DFT results

An isolated sheet of MoS2 (molybdenum sulfide) was studied in DFT-r2SCAN, where its lowest optical phonon frequency at Γ (imaginary shown as negative) equals 280.9 cm⁻¹.